Q: What does harmonic transition-state theory on r²SCAN+rVV10//rev-vdW-DF2 give for the dissociation step *CCHCC(C)O → *CCHC + *CCO on the (211) facet of Ir (remark: the same calculation in rev-vdW-DF2 missed its lab check on barriers)?
A: The decadic logarithm of the forward rate coefficient in s⁻¹ at 200 °C is 3.6, the decadic logarithm of the forward rate coefficient in s⁻¹ at 300 °C is 5.4, the decadic logarithm of the forward rate coefficient in s⁻¹ at 400 °C is 6.6 and the common logarithm of the rate constant of the back reaction in s⁻¹ per site, at 300 °C and unit coverages is 0.8.

Task: estimate the harmonic transition-state theory on rev-vdW-DF2 result for the surface reaction BO(ads) → B(ads) + O(ads) on Rh(111) (remark: this method missed its lab check on barriers).
Answer: decadic logarithm of the forward rate coefficient in s⁻¹ at 200 °C -12.0, decadic logarithm of the forward rate coefficient in s⁻¹ at 300 °C -7.9, decadic logarithm of the forward rate coefficient in s⁻¹ at 400 °C -5.1 and common logarithm of the rate constant of the back reaction in s⁻¹ per site, at 300 °C and unit coverages 2.8

Q: What does harmonic transition-state theory on RPBE//rev-vdW-DF2 give for the reaction cyclo[C(CH2CH3)(Si)CHCHCHCH]* → (EtCp)* + Si* on Si-terminated CoSi2(111)?
A: The decadic logarithm of the forward rate coefficient in s⁻¹ at 200 °C is 2.7, the decadic logarithm of the forward rate coefficient in s⁻¹ at 300 °C is 4.4, the decadic logarithm of the forward rate coefficient in s⁻¹ at 400 °C is 5.7 and the common logarithm of the rate constant of the back reaction in s⁻¹ per site, at 300 °C and unit coverages is 8.6.

Q: What does harmonic transition-state theory on RPBE//rev-vdW-DF2 give for the reaction SiN(CH3)2* + H* → HN(CH3)2* + Si* on Si-terminated C49-TiSi2(021) (axes a < c < b) (remark: the saddle is only one stage's, and another may be higher; DFT didn't follow the whole path)?
A: The log10(kf/s⁻¹) at 200 °C, per site at unit coverages is -0.4, the log10(kf/s⁻¹) at 300 °C, per site at unit coverages is 1.9, the log10(kf/s⁻¹) at 400 °C, per site at unit coverages is 3.6 and the common logarithm of the rate constant of the back reaction in s⁻¹ per site, at 300 °C and unit coverages is 7.3.

Q: What does harmonic transition-state theory on rev-vdW-DF2 give for the dissociation step *CHCCCCH → *CHCCC + *CH on the (110) facet of Mo (remark: this method missed its lab check on barriers)?
A: The decadic logarithm of the forward rate coefficient in s⁻¹ at 200 °C is 8.0, the decadic logarithm of the forward rate coefficient in s⁻¹ at 300 °C is 9.0, the decadic logarithm of the forward rate coefficient in s⁻¹ at 400 °C is 9.6 and the common logarithm of the rate constant of the back reaction in s⁻¹ per site, at 300 °C and unit coverages is 2.0.

Task: estimate the harmonic transition-state theory on rev-vdW-DF2 result for the surface reaction CH3CC_ads → CH3C_ads + C_ads over Ru(10-11) (remark: this method missed its lab check on barriers).
Answer: decadic logarithm of the forward rate coefficient in s⁻¹ at 200 °C 7.5, decadic logarithm of the forward rate coefficient in s⁻¹ at 300 °C 8.5, decadic logarithm of the forward rate coefficient in s⁻¹ at 400 °C 9.3 and common logarithm of the rate constant of the back reaction in s⁻¹ per site, at 300 °C and unit coverages 0.3

Q: What does harmonic transition-state theory on rev-vdW-DF2 give for the reaction MoNBr3* → MoNBr2* + Br* on Mo/N-terminated β-Mo2N(001) (remark: this method missed its lab check on barriers; the barrier may be far too high, as the path may not begin at the reactant's lowest pose)?
A: The decadic logarithm of the forward rate coefficient in s⁻¹ at 200 °C is 9.1, the decadic logarithm of the forward rate coefficient in s⁻¹ at 300 °C is 9.7, the decadic logarithm of the forward rate coefficient in s⁻¹ at 400 °C is 10.1 and the common logarithm of the rate constant of the back reaction in s⁻¹ per site, at 300 °C and unit coverages is 8.5.

Q: What does harmonic transition-state theory on RPBE//rev-vdW-DF2 give for the reaction (Cp)* → CHCHCHCHCH* on Si-terminated hexagonal MoSi2(10-11)?
A: The decadic logarithm of the forward rate coefficient in s⁻¹ at 200 °C is -2.0, the decadic logarithm of the forward rate coefficient in s⁻¹ at 300 °C is 0.4, the decadic logarithm of the forward rate coefficient in s⁻¹ at 400 °C is 2.1 and the decadic logarithm of the backward rate coefficient in s⁻¹ at 300 °C is -1.3.

Q: What does harmonic transition-state theory on optB88-vdW//rev-vdW-DF2 give for the reaction Al(CH3CH(CH2)CH3)(acac)* → Al(acac)* + CH3CH(CH2)CH3* on Al-terminated θ-CuAl2(001) (acac: acetylacetonate) (remark: the same calculation in rev-vdW-DF2 missed its lab check on barriers)?
A: The decadic logarithm of the forward rate coefficient in s⁻¹ at 200 °C is -2.0, the decadic logarithm of the forward rate coefficient in s⁻¹ at 300 °C is 0.9 and the decadic logarithm of the forward rate coefficient in s⁻¹ at 400 °C is 2.9.

Q: What does harmonic transition-state theory on RPBE//rev-vdW-DF2 give for the reaction W(N(CH3)2)2* + H* → W(N(CH3)2)* + HN(CH3)2* on W(110) (remark: no saddle was found on the path)?
A: The log10(kf/s⁻¹) at 200 °C, per site at unit coverages is -8.3, the log10(kf/s⁻¹) at 300 °C, per site at unit coverages is -4.3, the log10(kf/s⁻¹) at 400 °C, per site at unit coverages is -1.4 and the common logarithm of the rate constant of the back reaction in s⁻¹ per site, at 300 °C and unit coverages is 8.3.

Q: What does harmonic transition-state theory on r²SCAN+rVV10//rev-vdW-DF2 give for the reaction CH3CH(CH3)NCHCHNC(CH2)CH3* → CH3CH(CH3)NCHCHN* + CH3CCH2* on Ni/Si-terminated NiSi(111) (remark: the same calculation in rev-vdW-DF2 missed its lab check on barriers)?
A: The decadic logarithm of the forward rate coefficient in s⁻¹ at 200 °C is -0.6, the decadic logarithm of the forward rate coefficient in s⁻¹ at 300 °C is 1.9, the decadic logarithm of the forward rate coefficient in s⁻¹ at 400 °C is 3.7, the common logarithm of the rate constant of the back reaction in s⁻¹ per site, at 300 °C and unit coverages is -2.8 and the common logarithm of the reaction probability per molecule striking the surface from the gas at 300 °C is 0.0.

Q: What does harmonic transition-state theory on r²SCAN+rVV10//rev-vdW-DF2 give for the elementary step *RuH → *Ru + *H on the Al-terminated (100) surface of RuAl (remark: the same calculation in rev-vdW-DF2 missed its lab check on barriers)?
A: The decadic logarithm of the forward rate coefficient in s⁻¹ at 200 °C is 4.5, the decadic logarithm of the forward rate coefficient in s⁻¹ at 300 °C is 5.9, the decadic logarithm of the forward rate coefficient in s⁻¹ at 400 °C is 6.9 and the common logarithm of the rate constant of the back reaction in s⁻¹ per site, at 300 °C and unit coverages is 10.6.

Q: What does harmonic transition-state theory on optB88-vdW//rev-vdW-DF2 give for the reaction Al(N(CH3)2)Br2* → AlBr2* + N(CH3)2* on Al/Sc-terminated Al3Sc(111) (remark: the same calculation in rev-vdW-DF2 missed its lab check on barriers)?
A: The decadic logarithm of the forward rate coefficient in s⁻¹ at 200 °C is 5.2, the decadic logarithm of the forward rate coefficient in s⁻¹ at 300 °C is 6.7, the decadic logarithm of the forward rate coefficient in s⁻¹ at 400 °C is 7.8, the common logarithm of the rate constant of the back reaction in s⁻¹ per site, at 300 °C and unit coverages is 8.7 and the common logarithm of the reaction probability per molecule striking the surface from the gas at 300 °C is 0.0.

Task: estimate the harmonic transition-state theory on r²SCAN+rVV10//rev-vdW-DF2 result for the reaction CH3NH* → CH3N* + H* on Cu(111) (remark: the same calculation in rev-vdW-DF2 missed its lab check on barriers).
Answer: decadic logarithm of the forward rate coefficient in s⁻¹ at 200 °C 1.6, decadic logarithm of the forward rate coefficient in s⁻¹ at 300 °C 3.6, decadic logarithm of the forward rate coefficient in s⁻¹ at 400 °C 5.1 and common logarithm of the rate constant of the back reaction in s⁻¹ per site, at 300 °C and unit coverages 4.6

Q: What does harmonic transition-state theory on rev-vdW-DF2 give for the surface reaction Ti(N(CH3)2)2Cl2(ads) + Al(CH3)3(ads) → Ti(N(CH3)2)2Cl(ads) + Al(CH3)3Cl(ads) on aluminum-terminated Al3Ti(110) (remark: this method missed its lab check on barriers; only an estimate, as no saddle converged)?
A: The log10(kf/s⁻¹) at 200 °C, per site at unit coverages is 7.6, the log10(kf/s⁻¹) at 300 °C, per site at unit coverages is 9.2, the log10(kf/s⁻¹) at 400 °C, per site at unit coverages is 10.2 and the common logarithm of the rate constant of the back reaction in s⁻¹ per site, at 300 °C and unit coverages is 10.2.

Q: What does harmonic transition-state theory on RPBE//rev-vdW-DF2 give for the reaction Co(tmeda)Cl2* + SiI3* → Co(tmeda)Cl* + SiClI3* on Co/Si-terminated CoSi(100) (tmeda: tetramethylethylenediamine) (remark: close to its periodic image, so may depend on the cell's size; the barrier may be too low, as DFT didn't follow the whole path; the barrier may be far too high, as the path may not begin at the reactant's lowest pose)?
A: The log10(kf/s⁻¹) at 200 °C, per site at unit coverages is -1.7, the log10(kf/s⁻¹) at 300 °C, per site at unit coverages is 1.1 and the log10(kf/s⁻¹) at 400 °C, per site at unit coverages is 3.0.

Q: What does harmonic transition-state theory on optB88-vdW//rev-vdW-DF2 give for the decomposition of chemisorbed or physisorbed CH3C(CH3)N to surface-bound CH3C(CH2)N and H on Al/Ni-terminated NiAl(110) (remark: the same calculation in rev-vdW-DF2 missed its lab check on barriers)?
A: The decadic logarithm of the forward rate coefficient in s⁻¹ at 200 °C is 4.0, the decadic logarithm of the forward rate coefficient in s⁻¹ at 300 °C is 5.6, the decadic logarithm of the forward rate coefficient in s⁻¹ at 400 °C is 6.8 and the common logarithm of the rate constant of the back reaction in s⁻¹ per site, at 300 °C and unit coverages is 8.5.

Q: What does harmonic transition-state theory on optB88-vdW//rev-vdW-DF2 give for scission of CHCHCH* into CHCHC* and H* on the (100) face of the δ phase of Ni2Si terminated by Ni (axes b < a < c) (remark: the same calculation in rev-vdW-DF2 missed its lab check on barriers)?
A: The decadic logarithm of the forward rate coefficient in s⁻¹ at 200 °C is 6.3, the decadic logarithm of the forward rate coefficient in s⁻¹ at 300 °C is 7.5, the decadic logarithm of the forward rate coefficient in s⁻¹ at 400 °C is 8.4 and the common logarithm of the rate constant of the back reaction in s⁻¹ per site, at 300 °C and unit coverages is 9.3.